| formula | symmetry | case | method | remark | result |
|---|---|---|---|---|---|
| Mo2Rh4CoNi | Ima2, No. 46 | - | PBEsol | - | density of states within about 0.4 eV of the Fermi level 0.858 states/eV per atom; spin polarisation near the Fermi level -2.17 %; largest spin moment on one atom 0.527 μB; energy of mixing from MoRh2Co and MoRh2Ni in the Amm2 structure 2.349 meV/atom |
| ZnHfN2 | R-3m, No. 166 | (11-20) face, film thickness 5.0 Å | HSE06 | - | calculated smallest direct gap 2.255 eV |
| Pd5InGe | P4/mmm, No. 123 | - | r2SCAN-L | - | density of states within about 0.4 eV of the Fermi level 0.379 states/eV per atom |
| Sc4Pt2AuAg | R-3m | neutral Pt vacancy, 32-atom cell, from the pure elements | SevenNet-0 (machine-learned potential) | - | formation energy 2.6 eV |
| Mg4La2PtAg | Amm2, No. 38 | - | PBEsol | - | density of states within about 0.2 eV of the Fermi level 0.573 states/eV per atom; shear modulus (Hill average) 26.93 GPa; Young's modulus (Hill average) 69.81 GPa; Poisson's ratio (Hill average) 0.296; longitudinal speed of sound in a polycrystal 3.950 km/s; transverse speed of sound in a polycrystal 2.125 km/s |
| AgCrTiS4 | P2/m | Cd substituting for Cr, 1 in 4 | optPBE-vdW | doubtful: it includes the strain energy of another functional's geometry | substitution energy 2.1 eV |
| BaRh2In | R-3m, No. 166 | (11-20) face, film thickness 4.6 Å | r2SCAN+SOC | doubtful: it includes the strain energy of another functional's geometry | surface energy 1.0 J/m2 |
| Mg2Hg2TeSe3 | Pm, No. 6 | - | r2SCAN | - | mean distance from Te to its 4 nearest neighbours 2.776 Å; mean distance from Se to its 4 nearest neighbours 2.648 Å |
| HfTi2V2N5 | I4/mmm, No. 139 | (110) face, film thickness 8.5 Å | HSE06 | doubtful: it includes the strain energy of another functional's geometry | surface energy 1.2 J/m2 |
| MAX-phase V2GaC | - | substitutional Hf impurity at the Ga site, 1 of 8 replaced | LDA | - | density of states within about 0.4 eV of the Fermi level 0.606 states/eV per atom |
| MoVC2 | P-3m1 | (10-10) surface, 7.4 Å film | HSE06 | - | calculated band gap 0.0 eV |
| γ-Ti3O5 | C2/c, No. 15 | substitutional Cr impurity at the Ti site (site 2 of 2), 1 of 12 replaced | r2SCAN | - | lattice constant a 10.15 Å; lattice constant b 5.035 Å; lattice constant c 7.165 Å; mean distance from the doped site to its 6 nearest neighbours 1.998 Å; change in volume per atom 0.304 % |
| Fe7Pt | Im-3m | neutral N interstitial, 32-atom cell | HSE06 | - | net spin moment of the cell 85.11 μB; largest spin moment on one atom 3.224 μB |
| InCrO2 | R-3m, No. 166 | substitutional Ni impurity at the Cr site, 1 of 7 replaced | r2SCAN | doubtful: the moment doesn't fit the electron count, so bands are partly filled on this k-mesh | net spin moment of the cell 19.33 μB; largest spin moment on one atom 2.531 μB |
| Sc4PdAg3 | P4/mmm, No. 123 | (110) face, film thickness 9.4 Å | HSE06 | - | calculated band gap 0.0 eV |
| La2BiO5 | C2, No. 5 | neutral La vacancy (site 3 of 4), supercell of 32 atoms | r2SCAN | - | mean outward shift of the defect site's first shell of neighbours 0.420 Å; largest shift of a host atom 1.596 Å |
| Pt5Cu2Ga | Pbam, No. 55 | substitutional Pd impurity at the Cu site, 1 of 8 replaced | r2SCAN+rVV10+SOC | - | density of states within about 0.4 eV of the Fermi level 0.640 states/eV per atom |
| Cd4Zn3SeTe6 | R3m | neutral Te-on-Cd antisite (site 1 of 4), 42-atom cell | r2SCAN | - | mean outward shift of the defect site's first shell of neighbours 0.168 Å; largest shift of a host atom 0.393 Å |
| BaZn2AlGa4 | Immm, No. 71 | - | r2SCAN | - | density 5.954 g/cm³; mean distance to the nearest neighbour 2.673 Å; lattice constant a 4.295 Å; lattice constant b 7.156 Å; lattice constant c 10.42 Å; mean distance from Al to its 2 nearest neighbours 2.553 Å |
| TaIrSi | Pnma, No. 62 | (001) face, film thickness 7.3 Å | TASK | - | density of states within about 0.2 eV of the Fermi level 0.528 states/eV per atom |
| AcGaF6 | R-3m, No. 166 | (11-20) face, film thickness 10.7 Å | r2SCAN | - | surface energy 0.4 J/m2 |
| PtNi6Cu | P4/mmm, No. 123 | - | PBEsol | - | density of states within about 0.4 eV of the Fermi level 1.450 states/eV per atom; spin polarisation near the Fermi level -47.69 %; largest spin moment on one atom 0.578 μB |
| HfSi2 | C2/c, No. 15 | - | LAK | - | density of states within about 0.4 eV of the Fermi level 0.237 states/eV per atom |
| BaAu11Zn | P-1 | neutral Au vacancy (next to 10 Au), 26-atom cell | AM05 | - | density of states within about 0.4 eV of the Fermi level 0.278 states/eV per atom |